Calculated properties

triclinic MnHgK₂Cl₆ [P1̄]
functional: r²SCAN+U+rVV10
magnetic moment: 0.00 μB per atom

Y6Si2BiTe3 [C2/m]
functional: r²SCAN+rVV10
states at Fermi level with spin-orbit coupling: 0.21 per eV per atom

trigonal FeCu₂F₉ [P3̄m1]
functional: r²SCAN+U
nearest neighbours (Cu–F): 1.87 Å
nearest neighbours (Fe–F): 1.90 Å

monoclinic In₂MgBa₂Sb₄ [C2/m]
functional: r²SCAN+rVV10
plasma frequency: 3.75 eV
rms Fermi velocity: 8.85 ×10⁵ m/s
resistivity times mean free path: 34.1 ×10⁻¹⁶ Ω m²
lowest plasma frequency: 0.95 eV
highest plasma frequency: 4.63 eV
resistivity times mean free path along best axis: 21.0 ×10⁻¹⁶ Ω m²

orthorhombic Co₄Ba₂Ge₃As [Amm2]
functional: DFT-r2SCAN
formation energy: -0.41 eV per atom

Ta2AlC MAX phase [P63/mmc]
functional: DFT-r2SCAN
states at the Fermi level: 0.31 per eV per atom

monoclinic NiAg₂F₈ [P2₁/c]
functional: r²SCAN+U
formation energy: -1.50 eV per atom

Cs2US2Cl4 [C2/m]
functional: r²SCAN+rVV10
formation energy: -1.92 eV per atom